Calculated properties

crystal, space group, system, theory, remark, result
Si, Fd-3m, "interstitial Ca at the Lomer edge dislocation, Burgers vector 1/2⟨110⟩, line along ⟨110⟩, glide plane (001), core structure: 5/7 ring, one defect per 15.4 Å of line", r²SCAN, not checked against measurements; the crystal between the cell's cores is strongly sheared, (+2/0) transition level above the bulk valence band maximum for the defect at the dislocation core 0.45 eV; Fermi level above the bulk VBM at which the defect in the bulk changes between charge states +2 and +1 0.57 eV
SiC, "F-43m, cubic", "interstitial Na at the core of the 90° Shockley partial dislocation with C core atoms, Burgers vector 1/6⟨112⟩, line along ⟨110⟩, glide plane (111), core structure: glide set, with the double-period reconstruction, one defect per 12.3 Å of line", r²SCAN, not checked against measurements, (+1/0) transition level above the bulk valence band maximum for the defect at the dislocation core 1.56 eV
GaAs, "F-43m, cubic", "vacant As site at the perfect dislocation of pure screw character, Burgers vector 1/2⟨110⟩, line along ⟨110⟩, core structure: glide set, reconstructed with a double period, one defect per 16.0 Å of line", HSE06 on r2SCAN geometries, not checked against measurements, Fermi level above the bulk VBM at which the defect in the bulk changes between charge states -1 and -3 1.13 eV
ZnO, P63mc, "As on O's site at the threading mixed (a+c) dislocation, Burgers vector 1/3⟨11-23⟩, line along [0001], glide plane (1-100), lowest core structure found, one defect per 10.4 Å of line", r²SCAN, not checked against measurements, (+2/+1) transition level above the bulk valence band maximum for the defect at the dislocation core 0.51 eV
CdTe, "F-43m, cubic", "Sn substituting for Cd at the Te core of a 30° Shockley partial, dislocation with b = 1/6⟨112⟩ and u = ⟨110⟩ on the (111) slip plane, lowest-energy core found, one defect per 18.5 Å of dislocation", HSE06 on r2SCAN geometries, "not checked against measurements; includes the potential of a charged line, which depends on the cell", (+2/+1) transition level above the bulk valence band maximum for the defect at the dislocation core 1.06 eV; (+1/0) transition level above the bulk valence band maximum for the defect at the dislocation core 1.17 eV
Ge, "Fd-3m, cubic", "Ag_Ge at the 30° Shockley partial, Burgers vector 1/6⟨112⟩, line along ⟨110⟩, glide plane (111), core structure: glide set, with its core atoms paired along the line, one defect per 16.1 Å of line", r²SCAN, not checked against measurements, Fermi level above the bulk VBM at which the defect in the bulk changes between charge states +1 and 0 0.04 eV; Fermi level above the bulk VBM at which the defect in the bulk changes between charge states 0 and -1 0.13 eV
AlAs, "F-43m, cubic", "substitutional Mn on the Al site at the As-core undissociated 60° dislocation, Burgers vector 1/2⟨110⟩, line along ⟨110⟩, glide plane (111), core structure: glide set, with a 5/7 ring and a single period, one defect per 16.1 Å of line", r²SCAN, not checked against measurements, Fermi level above the bulk VBM at which the defect in the bulk changes between charge states +1 and 0 0.06 eV; Fermi level above the bulk VBM at which the defect in the bulk changes between charge states 0 and -1 0.38 eV
AlN, "P63mc, hexagonal", "interstitial O atom at a perfect basal ⟨a⟩ screw dislocation, Burgers vector 1/3⟨11-20⟩, line along ⟨11-20⟩, core structure: shuffle set, in the middle of a six-membered ring, one defect per 12.4 Å of line", HSE06 on r2SCAN geometries, not checked against measurements, Fermi level above the bulk VBM at which the defect in the bulk changes between charge states +1 and 0 1.82 eV; Fermi level above the bulk VBM at which the defect in the bulk changes between charge states 0 and -2 3.31 eV
GaN, "P63mc, hexagonal", "copper on the gallium site at the undissociated basal-plane screw dislocation, Burgers vector 1/3⟨11-20⟩, line along ⟨11-20⟩, core structure: shuffle set, in the middle of a six-membered ring, one defect per 12.7 Å of line", r²SCAN, not checked against measurements, (0/-1) transition level above the bulk valence band maximum for the defect at the dislocation core 0.87 eV; Fermi level above the bulk VBM at which the defect in the bulk changes between charge states +1 and 0 0.18 eV; Fermi level above the bulk VBM at which the defect in the bulk changes between charge states 0 and -1 0.94 eV; Fermi level above the bulk VBM at which the defect in the bulk changes between charge states -1 and -2 2.28 eV
C, "Fd-3m, cubic", "helium interstitial at the Lomer edge dislocation, Burgers vector 1/2⟨110⟩, line along ⟨110⟩, glide plane (001), core structure: 5/7 ring, one defect per 10.1 Å of line", r²SCAN, not checked against measurements; the crystal between the cell's cores is strongly sheared, (0/-1) transition level above the bulk valence band maximum for the defect at the dislocation core 3.33 eV
InP, "F-43m, cubic", "Li_i at the core of the undissociated screw dislocation, Burgers vector 1/2⟨110⟩, line along ⟨110⟩, core structure: glide set, reconstructed with a double period, one defect per 16.7 Å of line", r²SCAN, not checked against measurements, (+1/-1) transition level above the bulk valence band maximum for the defect at the dislocation core 0.81 eV